Calculated properties

With PBEsol ΔSCF on r²SCAN+rVV10 geometries, we obtain for a surface Ru atom (bonded to O and 9 Ru, and to C and W of the adsorbate; 1.1 Å below the adsorbate-free surface's top heavy atom; one of 2 alike) beside reacted W(CO)6 (split into C5O5W (on Ru) and CO (on Ru)) on Ru(0001) with a quarter monolayer of atomic oxygen adsorbed at hcp hollows in a (2×2) arrangement (surface coverage 0.99 nm⁻²) (remark: its lab check passed, but had no case like this; other products may be lower) a Ru 3d5/2 core-electron binding energy (CEBE) from EF on a scale anchored to one measured line of 280.05 eV and a ruthenium 3d5/2 core-electron binding energy shift (ΔCEBE) from the same level in the substrate of 0.06 eV.